Calculated properties

r2SCAN+rVV10 gives cubic LaRu2(111) grown on hexagonal MoTe2(0001) (remark: this method failed a lab check: work of separation) a work of separation of 1.12 J/m².